When TaNbS4 in P2/m is calculated with RPA@r2SCAN, the energy of mixing from TaS2 and NbS2 in the R-3m structure is -4.715 meV/atom.